HSEsol predicts that LiThAgAs2 (P3m1) has a net magnetic moment μ of 0.00 μB per atom.

vdW-DF-cx predicts that RhSCl (P63mc) has a density of 4.93 g/cm3 and an energy relative to competing phases of 17 meV/atom.

r2SCAN+rVV10 gives antiperovskite SnBa3O (211) a surface energy σ of 0.72 J/m^2.

r2SCAN+rVV10 gives trigonal BiLa3Te2 (01-14) (#164) an E_vac − EF of 3.08 eV.

r2SCAN+rVV10 predicts that CrMoSe2S2 (Pmc21) has an average volume per atom of 18.9 Å^3/atom.

HSE06 hybrid DFT predicts that CsRbAl6Ge2Sb4 (C2/c) has an average volume per atom of 28.9 Å^3/atom.

G₀W₀@r2SCAN, with spin-orbit coupling where it matters, averaged at 300 K, over all directions predicts that orthorhombic ordered CaSn0.5Ge0.5Te2 (#65) (start: r²SCAN, carriers: holes) has an average hole effective mass (G0W0) of 0.08 m₀.

r2SCAN meta-GGA predicts that tetragonal Al2Cr3Ge4 (001) (#139) has an E_vac − EF of 4.41 eV.